Simulation summary

compound, symmetry, system, method, calculated band-gap energy [eV], expt.
Mg2Zn3O5, R-3m, at 9 GPa, LDA, 2.48, "Zn0.6Mg0.4O (alloy, wurtzite, P63mc): optical gap = 4.35 eV (film, 298 K, direct-gap plot, excitonic edge, barrier layer, optical transmittance)"
Ag2TaNbO6, R-3, -, SCAN, 1.70, -
rhombohedral Sb2S3 (antimony sulfide), R-3m, -, HSEsol, 0.49, "Sb2S3 (stibnite, Pnma): band gap = 1.72 eV"
KLaSn2O6, P4/mmm, -, PBE0, 3.41, -
orthorhombic ordered Ba0.5Sr0.5ZrO3, Pmm2, -0.5% uniaxial deformation along [010], r²SCAN, 3.85, -
8H-zinc sulphide, -, -, PBEsol, 1.91, band gap = 3.83 eV (8H)
orthorhombic Ga2B2N3As, Pmm2, 2 GPa, HSE06@PBE, 1.43, -
trigonal ordered In0.5Ga1.5SbN3, P3m1, -, PBEsol, 0.00, -